| crystal | symmetry | system | functional | remark | result |
|---|---|---|---|---|---|
| ScAl | Pm-3m | Li dissolved, element-rich limits at μi = μi(pure element) or where a vacancy formation energy reaches zero, other compounds neglected | PBEsol on r²SCAN geometries | the same calculation in r2SCAN missed its lab check; this route is in doubt | Q (V_Sc mechanism, equilibrium, Sc-rich, from the most stable site) 3.93 eV; activation energy for Al-vacancy-mediated diffusion at equilibrium under Sc-rich conditions, referenced to the most stable site 3.38 eV; activation energy for Sc-vacancy-mediated diffusion at equilibrium under Al-rich conditions, referenced to the most stable site 2.10 eV; Q (V_Al mechanism, equilibrium, Al-rich, from the most stable site) 5.28 eV |
| amorphous oxide of In and Ga in the atomic ratio 3:1 | - | In atom (bonded to 5 O; to 6 O without the defect; 2.88 Å from the defect) at interstitial H (charge -1; as H on metal; nearest metals In at 1.8 Å, In at 1.9 Å, In at 2.9 Å, In at 3.2 Å and In at 3.3 Å) | LAK on r²SCAN geometries | such values missed their lab check, which had only other elements; a learned potential made the glass; usually not the lowest form at this charge | ¹¹⁵In C_Q -197 MHz |
| baddeleyite-type hafnium oxide | - | defect pair of an oxygen vacancy and a barium substitutional on hafnium, 3-coordinate O site, mean O–Hf bond length 2.08 Å, spin-only moments 0 μB (charge -2) and 1 μB (charge -3) | HSE06 hybrid DFT | the host also self-traps holes; such values missed their lab check | emission linewidth at 0 K for hole capture by the -3 charge state 0.48 eV |
| hydroxylated h-La2O3(0001) slab carrying 10.0 OH groups per nm² | - | band of the O-H stretch of hydrogen-bonded OH bonded to two La (one mode per cell) at the reacting site before the step O-H* + MoO2Cl2 → O-MoO2Cl* + HCl, simulation cell of 1.2 nm² | r²SCAN+rVV10 | not checked against measurements; one of several forms of this termination | absolute IR intensity A per cell (E-field perpendicular to the surface) 5.1 km/mol |
| non-crystalline In–Ga–Zn oxide with [In]:[Ga]:[Zn] = 4:2:3 | - | nearest metal to an H on metal at an O vacancy holding one H (charge -1; with two electrons trapped on metals) | HSE06 on r²SCAN geometries | such values missed their lab check, which had only other elements; a learned potential made the glass; most sites may ionize in a larger cell; some sites include a lasting rearrangement of the glass; most sites are probably less stable than at charge +1 | mean absolute ¹¹⁵In NQCC (C_Q) for 6 sites occupied by In 236 MHz; ¹¹⁵In nuclear quadrupole coupling constant C_Q (absolute value, minimum over 6 indium sites) 157 MHz; maximum magnitude of the ¹¹⁵In quadrupolar coupling constant C_Q over 6 In sites 336 MHz; site-to-site variation in the absolute ¹¹⁵In quadrupole coupling constant C_Q (1σ, 6 indium sites) 74 MHz |
| clean bixbyite In2O3(111) | - | band of the In-O stretch of O bonded to Hf and three In (mixed with the In-O stretch of O bonded to Hf and two In; symmetric Hf-Cl stretch of Cl bonded to Hf; one mode per cell) at the reacting site after the step HfCl4 → HfCl3* + Cl*, simulation cell of 1.8 nm² | DFT (PBEsol) | the product may have lower forms | ⟨d⟩ of the stretching bonds 2.245 Å |
| amorphous NbN with one Nb atom replaced by Bi | - | site-averaged | PBEsol on r²SCAN geometries | not checked against measurements; a learned potential made the glass | site-substitution energy against elemental bulk Bi and Nb 4.78 eV |
| amorphous oxide of In and Zn in the atomic ratio 2:1 | - | In atom (with a share of the trapped electrons; neighbours O at 2.08, 2.41, 2.41 and 2.45 Å; nearest metal In at 3.04 Å; 1.54 Å from the defect) at an O vacancy with one H 2.7 Å away (charge -1; as H on metal; the missing O was bonded to 3 In and 1 Zn; the metals nearest to the vacant site are In at 1.5 Å, In at 2.1 Å, Zn at 2.2 Å, In at 2.4 Å and In at 3.7 Å) | HSE06 ΔSCF on r²SCAN geometries | not checked against measurements; a learned potential made the glass; it may ionize in a larger cell; metals trap two of the electrons, and in HSE06 such forms are almost never as stable as charge +1; without the cell's charged background, about 0.2 eV higher per unit of positive charge | indium 3d core-level binding energy minus its mean value in the film without defects -0.48 eV |
| (2×1)-reconstructed Ge(100) surface with each dimer atom capped by a single H | - | etch step (*Ge)GeF3 + HF(g) + NH3(g) → *GeH + GeF4(g) + NH3(g) (HF breaking the last Ge-Ge back bond, with NH3 as the proton's relay; once the site has reacted with 2 HF), in-plane cell area of 1.28 nm² | r²SCAN+rVV10 | may include the relief of strain in an etched pit | r(Ge–H) (newly formed bond, product) 1.54 Å |
| bare WC(0001), ending in W | - | ordered monolayer of the thiol C10H5F17S (R-SH → RS* + ½ H2, R = 1H,1H,2H,2H-perfluorodecyl), molecular coverage 3.42 nm⁻², 1 per periodic cell | r²SCAN+rVV10 on rev-vdW-DF2 geometries | not checked against measurements | reaction energy per molecule relative to the uncoated surface and gas-phase molecules (negative = favorable) -3.49 eV; work function Φ of the uncoated substrate 5.14 eV |
| amorphous oxide of In and Ga in the atomic ratio 1:5 | - | O atom (bonded to 3 Ga; 3.88 Å from the defect) at an O vacancy holding one H (charge +1; as H on metal; the missing O was bonded to 4 Ga; nearest metals Ga at 1.9 Å, Ga at 2.2 Å, Ga at 2.3 Å, Ga at 2.5 Å and Ga at 3.3 Å) | r2SCAN meta-GGA | not checked against measurements; a learned potential made the glass; without the cell's charged background, about 0.2 eV higher per unit of positive charge; with the core hole its sign may differ | initial-state O 1s core-level shift (CLS) from the mean O binding energy in the defect-free film 0.81 eV; O 1s binding energy shift without final-state effects, relative to the same atom in the absence of the defect -0.05 eV |
| initially bare Al(111), then modified (added O: 10.9 per nm²) | - | recoil ejection of O from the surface, kick along the outward normal to the O atom, which has 3 O-Al bonds to the surface and lies 0.02 Å below the highest atom, 0.83 nm² cell at 0 K, one trajectory after a recoil of 10.81 eV | r²SCAN molecular dynamics | - | out-of-plane kinetic energy of the oxygen atom at 57.97 fs 1.11 eV; out-of-plane kinetic energy of the oxygen atom at 73.2 fs 0.88 eV |
| hydroxyl-terminated bixbyite Y2O3(111) (3.1 bridging OH nm⁻²) with an additional 3.1 HCl nm⁻² adsorbed | - | cell area 1.94 nm² | r²SCAN+rVV10 | a rebuilt layer, which a real surface needn't reach | ⟨q_Bader⟩, added H, CN_O = 1 0.57 e; average H–O distance for added H with 1 bonded O neighbours 0.965 Å |
| Al:Hf0.25Zr0.75O2 in the antipolar Pbca phase, 12.5 cation% Al, with compensating V_O on 3.12% of O sites | - | fully relaxed, single Zr21Hf7Al4O62 SQS | r²SCAN+rVV10 | not checked against measurements | calculated VBM–CBM gap (counting any defect levels) 4.10 eV |
| gallium phosphide (GaP) | - | defect pair of a phosphorus vacancy and a nitrogen substitutional on phosphorus, charge +3, Cs symmetry, local vibrational mode: the 2nd highest of 3 | PBEsol at r²SCAN's lattice | - | harmonic vibrational frequency (64-site supercell, single k-point) 476 1/cm |
| 5-cation-layer CeO2(111) slab (fluorite, Fm-3m) in vacuum | - | 1 O per face in a 51 Å² surface unit cell, each replaced with 2 Cl | one-shot HSE06 on r²SCAN+rVV10 orbitals and geometries | not checked against measurements; one-shot gaps come out too wide in this compound; the k-mesh can miss a band edge | electron affinity from the bulk CBM, averaged over both surfaces 4.20 eV |
| gallium arsenide (GaAs) | - | defect pair of a boron substitutional on gallium and an arsenic-on-gallium antisite defect, charge +1, spin 1/2, about Cs symmetry, nucleus: As with 1 B at 2.13 Å, 2 Ga at 2.51 Å and 1 As at 2.65 Å, with the most spin | HSE06 hybrid DFT | the isotropic part lacks core polarization; in a test radical the isotropic part was over 25% off the all-electron value | ⁷⁵As isotropic hfcc 311 MHz; b(⁷⁵As) (anisotropic hf term, A∥ = a + 2b) 94.6 MHz |
| β-gallium oxide | C2/m | defect pair of a zinc substitutional on gallium and an aluminum substitutional on gallium, charge 0, spin 1/2, on the Ga site with 4 O at a mean 1.84 Å and the Ga site with 6 O at a mean 2.00 Å, about C1 symmetry, nucleus: O with 3 Ga at 1.86 to 2.00 Å, 2.45 Å from the atom with the most spin | HSE06 hybrid DFT | - | isotropic hyperfine interaction with the oxygen-17 nucleus -41.8 MHz; anisotropic ¹⁷O hyperfine coupling constant b (A∥ = a + 2b) -32.8 MHz; CQ(¹⁷O) 2.04 MHz; EFG asymmetry (Vxx − Vyy)/Vzz 0.08; local spin population from Voronoi analysis 0.191 electrons; s-orbital spin population in the atom's PAW sphere 0.006 electrons |
| (V_O + 2F) defect near the interface of Al2O3 with the Al0.25Ga0.75N(0001) substrate | - | 0.8 Å deep in a-Al2O3 on Ga-face Al0.25Ga0.75N (0001), interface 1 | HSE06 hybrid DFT | one site in one model | total spin magnetic moment (q = 0) 0.00 μB |
| AlCl3(ad) → AlCl2(ad) + Cl(ad) on Al/Ir-terminated IrAl(110) precovered with 15.6 × 10¹⁴ Ir atoms/cm² | - | A = 1.02 nm² | r²SCAN+rVV10//rev-vdW-DF2 | the same calculation in rev-vdW-DF2 missed its lab check on clean surfaces' barriers; the clean surface's value is doubtful | transition-state destabilization relative to the clean surface, both energies referenced to the gas (positive = less stable) -0.14 eV |
| Si_C near the interface of SiO2 on polar 4H-SiC faces, structure model 3 | - | in 4H-SiC at a depth of 0.7 Å from its Si-face (0001) interface with SiO2 (no. 1), 4 Si in the site's first shell | TASK | one site in one model; one charge is only metastable; the same calculation in HSE06 missed its lab check | trap energy ET − EV for the +2/+1 transition, with EV of 4H-SiC -0.68 eV; trap energy ET − EV for the +2/0 transition, with EV of 4H-SiC -0.42 eV; trap energy ET − EV for the +1/0 transition, with EV of 4H-SiC -0.16 eV |
| solid In2(C8H5F3NO)2(OtBu)4 (C8H5F3NO has SMILES [O-]C(=Cc1ccccn1)C(F)(F)F) | - | hypothetical molecular crystal isostructural with its aluminum counterpart, space group P21/c, 4 formula units per primitive cell | rev-vdW-DF2 | - | mean r(In–O) 2.125 Å; mean r(In–N) 2.284 Å; minimum intermolecular C–H distance 2.56 Å; intermolecular d_min(C···C) 3.28 Å; intermolecular d_min(H···H) 2.17 Å |
| vapor-phase conversion of RhCl3 into RhCl5 via Cl2 oxidative addition | - | - | ωB97X-D3(BJ) | a ground state's spin is unsure; the path may end in a higher isomer of the product | molar reaction entropy ΔrS at T = 298 K and p = 1 bar -138.3 J/(mol K); change in zero-point energy on reaction 3.9 kJ/mol |
| silicon (Si) | - | defect pair of substitutional nitrogen and substitutional aluminum, M_tot = 0 μ_B at q = 0, M_tot = 1 μ_B at q = -1 | r2SCAN meta-GGA | this method missed its lab check | (-/0) CTL above the VBM 0.73 eV; (-/0) CTL below the CBM 0.04 eV |
| reaction ZrCp2Cl2* → ZrCp2Cl* + Cl* on Al-terminated D023-ZrAl3(110) | - | - | r²SCAN+rVV10//rev-vdW-DF2 | this method puts whole depositions too far uphill | ΔEr (each adsorbed species calculated separately) -0.48 eV |
| gaseous CuF(OH) | - | name: fluoro(hydroxo)copper | binary-encounter-Bethe (BEB) theory on G0W0 levels//ωB97X-D3(BJ) | not checked against measurements | electron-impact total ionization cross section (TICS) at 100 eV 6.36 Å²; electron-impact total ionization cross section (TICS) at 200 eV 6.08 Å²; electron-impact total ionization cross section (TICS) at 500 eV 4.29 Å²; electron-impact total ionization cross section (TICS) at 1000 eV 2.83 Å² |
| c-boron nitride | - | nitrogen self-interstitial, M_tot = 1 μ_B at q = 0, M_tot = 0 μ_B at q = -1 | HISS | this method missed its lab check | (-/0) CTL above the VBM 3.71 eV; (-/0) CTL below the CBM 2.94 eV |
| AlI3 on Al/Ni-terminated NiAl(110) with 3.2 preadsorbed PF3 per nm² | - | A = 0.94 nm² | optB88-vdW//rev-vdW-DF2 | the same calculation in rev-vdW-DF2 missed its lab check on clean surfaces; it may split as it lands | ΔE_ads (negative for stable adsorption) -1.33 eV; ΔE_ads relative to the clean surface (positive = weaker adsorption) 0.74 eV |
| GaN(0001) slab with its topmost Ga atoms present as 75% Ga–OH and 25% Ga–H2O | - | band of the O-H stretch of weakly hydrogen-bonded OH bonded to Ga (the lower in wavenumber of 2 such; 5 modes per cell), simulation cell of 1.0 nm² | rev-vdW-DF2 | the slab has an unscreened polarization field | intensity-weighted band center in the harmonic approximation 3524 1/cm |
| zincblende boron phosphide | F-43m | yttrium substitutional on boron, q = +2, Y relaxed off-site, no electron–phonon scattering, defect density 1e20 cm⁻³ | r²SCAN + T-matrix and Boltzmann transport | this method missed its lab check on dopants that give free carriers; rough, as its electronic state depends on the k-points; rough, as an atom is too loosely held to be harmonic; sensitive to a small gap between the defect's levels; its structure depends on the supercell's size | average phonon-defect scattering rate at 1.5 THz due to the mass difference only 0.25 ns⁻¹; average phonon-defect scattering rate at 2 THz due to the mass difference only 0.91 ns⁻¹; average phonon-defect scattering rate at 3 THz due to the mass difference only 7.4 ns⁻¹; average phonon-defect scattering rate at 4 THz due to the mass difference only 58 ns⁻¹; average phonon-defect scattering rate at 6 THz due to the mass difference only 210 ns⁻¹; average phonon-defect scattering rate at 8 THz due to the mass difference only 81 ns⁻¹ |
| 3C-silicon carbide | - | vanadium substitutional on silicon, 3C polytype, charge 0, spin 1/2, about D2d symmetry, nucleus: Si with 4 C at 1.89 Å, 4.36 Å from the atom with the most spin, mean of 4 alike | HSE06 hybrid DFT | the isotropic part lacks core polarization | ²⁹Si A-tensor principal component of least magnitude -0.55 MHz; median-magnitude eigenvalue of A(²⁹Si) -0.57 MHz; ²⁹Si HF tensor principal value Aii (largest in magnitude) -1.19 MHz |
| clean InAs(001)-β2(2×4) | - | reaction Ga(CH3)3(g) → Ga(CH3)2* + CH3* (dissociative adsorption) at the two atoms of one dimer (bare As and bare As), the dimer is a top one, 2.96 nm² cell | r²SCAN+rVV10 | this method missed its lab check on barriers | Ea from the adsorbed state 1.24 eV; apparent activation energy (TS relative to the separated reactants) 0.53 eV; Ea,rev 1.86 eV; max(Ej − Ei) over all states i and later states j of the reaction path 1.24 eV |